Calculated properties

## orthorhombic CoFeMn<sub>2</sub> (space group Pmm2, orthorhombic)
MACE-MPA-0 (machine-learned potential) results
V/N: 10.6 Å3/atom

## orthorhombic Mn<sub>4</sub>Tm<sub>3</sub>Si<sub>4</sub> (space group Immm, orthorhombic)
PBE results
V/N: 16.5 Å3/atom